Computed values

Crystal & Space group & Case & Method & Remark & Result \\
\hline
Si(100)-(2×1), with one OH and one H on each dimer, and every OH on the same side of the row, after 3.4 exchanges per nm² of OH for Cl & - & one impact of a neutral 25 eV Ar atom, perpendicular impact on a slab at 0 K, lateral offsets of 1.39 Å from Cl lying 1.9 Å above the uppermost host atom and 1.74 Å from Si lying 0.1 Å below it, depth positive below that atom & r²SCAN molecular dynamics & one trajectory, not a mean & ΔE$_{pot}$(t = 40.7 fs) 1.93 eV; ΔE$_{pot}$(t = 89.3 fs) 11.59 eV; ΔE$_{pot}$(t = 242.2 fs) 14.45 eV; ΔE$_{pot}$(t = 384.9 fs) 10.04 eV; ΔE$_{pot}$(t = 521.5 fs) 7.56 eV \\
V_O near the a-SiO$_2$/β-Ga$_2$O$_3$($\bar{2}$01) interface & - & 1.7 Å into the β-Ga2O3 from interface 1, at a site bonded to 3 Ga, Fermi level at the VBM of β-Ga2O3, against O2 molecules & HISS & one site in one model; not checked against measurements & E^f (q = +1) 0.75 eV; E^f (q = 0) 4.44 eV \\
AlSb (F-43m) at a substitutional Ge doping level of 5.4×10²⁰ cm⁻³ (Sb-site dopant fraction x = 3.12%) & - & neutral dopants in a periodic supercell, lattice constants fixed at the undoped r2SCAN+rVV10 values, without SOC & r²SCAN & not checked against measurements & penetration of the Fermi level into the valence band 0.170 eV; E$_C$ − E$_F$ 1.610 eV \\
wurtzite GaN & P63mc & Cd on Ga's site next to interstitial Li, charge +1, spin 1/2, about Cs symmetry, nucleus: N with 4 Ga at 1.94 to 1.95 Å, 2.98 Å from the atom with the most spin, mean of 2 alike & r²SCAN on HSE06 geometries & in a test radical the isotropic part was over 25% off the all-electron value & isotropic ¹⁴N hfcc 3.39 MHz; dipolar hyperfine coupling T of ¹⁴N (A∥ = A$_{iso}$ + 2T) 2.87 MHz \\